Calculated properties

PBEsol gives Re2B3 (#194) a shear modulus of 267 GPa and a Young's modulus of 642 GPa.

r2SCAN+rVV10 gives K2AgSb (#63) a shear modulus of 11 GPa and a Young's modulus of 27 GPa.